{"compound": "CoNiCu4", "space_group": "P3m1", "system": "(11-20) surface, 3.7 Å film", "method": "r2SCAN meta-GGA", "magnetic moment [μB per atom]": 0.45}
{"compound": "Mg4Mn3CdS4Te4", "space_group": "Cm", "method": "GGA-PBEsol", "magnetic moment [μB per atom]": 0.94}
{"compound": "orthorhombic Al4Co4Ni4CuAg3", "space_group": "Immm", "method": "r2SCAN meta-GGA", "magnetic moment [μB per atom]": 0.29}
{"compound": "perovskite ScVO3", "system": "(001) surface plane, thickness t = 5.0 Å", "method": "r2SCAN meta-GGA", "magnetic moment [μB per atom]": 0.40}
{"compound": "Rh3Co4", "space_group": "R-3m", "system": "(11-20) surface, 5.2 Å film", "method": "GGA-PBEsol", "magnetic moment [μB per atom]": 1.45}
{"compound": "hexagonal GdPdTl", "space_group": "P-62m", "system": "(10-10) surface plane, thickness t = 13.3 Å", "method": "HISS", "magnetic moment [μB per atom]": 2.46}
{"compound": "orthorhombic LaCrS3", "space_group": "Pnma", "system": "(010) surface plane, thickness t = 7.5 Å", "method": "AM05", "magnetic moment [μB per atom]": 0.60}
{"compound": "tetragonal SmRh2Ge2", "space_group": "I4/mmm", "method": "HISS", "magnetic moment [μB per atom]": 1.21}
{"compound": "tetragonal Nb4Mn5Al", "space_group": "P4/mmm", "system": "(110) surface plane, thickness t = 8.6 Å", "method": "BEEF-vdW", "magnetic moment [μB per atom]": 0.43}
{"compound": "Rh8CoNi", "space_group": "P2/m", "method": "OFR2", "magnetic moment [μB per atom]": 0.29}
{"compound": "TiGaO3", "space_group": "R3c", "method": "LDA+SOC", "magnetic moment [μB per atom]": 0.20}
{"compound": "tetragonal Co2B", "space_group": "I4/mcm", "method": "GGA-PBEsol", "magnetic moment [μB per atom]": 0.60, "experiment": "saturation moment per atom = 0.507 μB (printed per 3d atom)"}
{"compound": "rhombohedral V6Fe7", "space_group": "R-3m", "method": "r²SCAN+rVV10", "remark": "doubtful", "magnetic moment [μB per atom]": 0.93}
{"compound": "monoclinic HfVSe3Te", "space_group": "Cm", "method": "GGA-PBEsol", "magnetic moment [μB per atom]": 0.21}
{"compound": "Cs2IrClBr5", "space_group": "I4mm", "method": "AM05", "remark": "doubtful: the smearing may have much effect on the result", "magnetic moment [μB per atom]": 0.12}
{"compound": "tetragonal BaFe2Si2", "space_group": "I4/mmm", "system": "(101) surface plane, thickness t = 3.8 Å", "method": "HISS", "magnetic moment [μB per atom]": 0.85}
{"compound": "KLiMnCl6", "space_group": "P312", "method": "HSE12s", "magnetic moment [μB per atom]": 0.33}
{"compound": "EuZn2SiGe", "space_group": "Cmcm", "method": "mBEEF", "magnetic moment [μB per atom]": 1.40}
{"compound": "orthorhombic MnFe3PtPd", "space_group": "Pmm2", "method": "GGA-PBEsol", "remark": "doubtful: a reported test of magnetic order or of stability may not show what is said of it", "magnetic moment [μB per atom]": 0.95}
{"compound": "tetragonal Sr2Cu2CoO2S2", "space_group": "I4/mmm", "system": "(100) surface plane, thickness t = 5.7 Å", "method": "HSE12", "magnetic moment [μB per atom]": 0.33}
{"compound": "rhombohedral Fe2CoNi2", "space_group": "R-3m", "method": "LDA (VWN)", "magnetic moment [μB per atom]": 1.53}
{"compound": "rhombohedral HfZrVTe6", "space_group": "R3", "method": "r²SCAN+D3(BJ)", "magnetic moment [μB per atom]": 0.19}
{"compound": "orthorhombic VSnS4", "space_group": "Imma", "system": "(110) surface plane, thickness t = 7.4 Å", "method": "HSEsol", "remark": "doubtful", "magnetic moment [μB per atom]": 0.11}
{"compound": "tetragonal ordered Ba0.5Sr0.5RuO3", "space_group": "I-42m", "system": "(100) surface plane, thickness t = 11.1 Å", "method": "HSE06 hybrid DFT", "magnetic moment [μB per atom]": 0.40}